Simulation summary

Within DFT-PBEsol, LiBa4TaNb2O12 (I4/mmm) is found to have a mean electron mass of 0.83 electron masses.

NaBaHgBi (F-43m) (+1.5% biaxial strain in the (111) plane) was studied in WC (remark: doubtful), where its mean electron mass equals 0.33 electron masses.

zinc-blende beryllium sulfide (F-43m, #216) (biaxial ε∥ = +1%, (001) plane) was studied in DFT-PBEsol, where its mean electron mass equals 0.37 electron masses.

C4Cl6 (C2/m) was studied in DFT (LDA), where its mean electron mass equals 1.71 electron masses.

Within DFT-r2SCAN, BaAl2In2O7 (P63/m, #176) (at a pressure of 4.5 GPa) is found to have a mean electron mass of 0.38 electron masses.

CdMg3O4 (R-3m, #166) was studied in DFT-PBEsol, where its mean electron mass equals 0.33 electron masses.

GeBi2Sb2S7 (P-3m1, #164) was studied in DFT-r2SCAN, where its mean electron mass equals 0.25 electron masses.

Within DFT-r2SCAN, ZrO2 (Pca21) (+3% biaxial strain in the (010) plane, other dimensions held) (remark: doubtful) is found to have a mean electron mass of 1.54 electron masses.

Within GLLB-SC, 3C-silicon carbide is found to have a mean electron mass of 0.30 electron masses. Experiment gives it an electron mass of 0.31 m_e (zincblende).

monoclinic Ga2S3 (Cc) (+3.38% shear strain between [001] and [010]) was studied in DFT (LDA), where its mean electron mass equals 0.25 electron masses.

HfGeSi2O8 (P3, #143) ((0001)-plane biaxial strain: +1.6%, cell clamped out of plane) was studied in DFT-PBEsol, where its mean electron mass equals 0.67 electron masses.

platinum pernitride (Pa-3, #205) (biaxial ε∥ = -1.6%, (001) plane) was studied in DFT (LDA), where its mean electron mass equals 0.55 electron masses.

Within DFT-r2SCAN, Cu4Cd2SiGeS8 (Amm2, #38) is found to have a mean electron mass of 0.19 electron masses.

Within r2SCAN+D4, Mg2Cd3SeSTe3 (C2221, #20) is found to have a mean electron mass of 0.17 electron masses.

In2GaAl2P5 (I-4m2, #119) was studied in DFT-PBEsol (remark: doubtful), where its mean electron mass equals 0.26 electron masses.

Within DFT (LDA), palmierite-type Ba3Nb2O8 is found to have a mean electron mass of 0.43 electron masses.